{"formula": "Na3Sr3BiSb2", "sg": "P-62m", "xc": "r²SCAN+rVV10", "average electron effective mass [m_e]": 0.21}
{"formula": "HfSrLi2F8", "sg": "I-4", "xc": "r2SCAN meta-GGA", "average electron effective mass [m_e]": 34.00}
{"formula": "Ca3(BO3)As", "sg": "P63/mmc", "xc": "r2SCAN meta-GGA", "average electron effective mass [m_e]": 0.49}
{"formula": "BeZnS2", "sg": "R3m", "xc": "r2SCAN meta-GGA", "average electron effective mass [m_e]": 0.41}
{"formula": "NpBi2Ag2S6", "sg": "C2/m", "xc": "r²SCAN+rVV10", "average electron effective mass [m_e]": 6.80}
{"formula": "MnAlCrO4", "sg": "Imma", "xc": "r²SCAN+U", "average electron effective mass [m_e]": 1.10}
{"formula": "AlBiCl6", "sg": "P21/c", "xc": "r²SCAN+rVV10", "average electron effective mass [m_e]": 4.20}
{"formula": "C10H10BrF6N2P", "sg": "P21/c", "xc": "r²SCAN+rVV10", "average electron effective mass [m_e]": 2.00}
{"formula": "CrP2O8", "sg": "C2/c", "xc": "r2SCAN meta-GGA", "average electron effective mass [m_e]": 4.30}
{"formula": "SrBeF4 (strontium tetrafluoroberyllate)", "sg": "P21/c", "xc": "r2SCAN meta-GGA", "average electron effective mass [m_e]": 0.55}
{"formula": "EuKPSe4", "sg": "P21/m", "xc": "r²SCAN+rVV10", "average electron effective mass [m_e]": 1.10}
{"formula": "CoSO4 (cobaltous sulfate)", "sg": "Pmn21", "xc": "r²SCAN+U", "average electron effective mass [m_e]": 31.00}
{"formula": "Os2BaO8", "sg": "C2/m", "xc": "r²SCAN+rVV10", "average electron effective mass [m_e]": 2.60}
{"formula": "LiSrSb", "sg": "Pnma", "xc": "r²SCAN+rVV10", "average electron effective mass [m_e]": 0.43}
{"formula": "Ta2Ba2TeO10", "sg": "Pbca", "xc": "r2SCAN meta-GGA", "average electron effective mass [m_e]": 1.40}
{"formula": "Cm5Tc2O12", "sg": "C2/m", "xc": "r2SCAN meta-GGA", "average electron effective mass [m_e]": 32.00}